Computed values

According to MS2, ZrSiC2 [P-4m2] has a calculated band gap of 0.00 eV.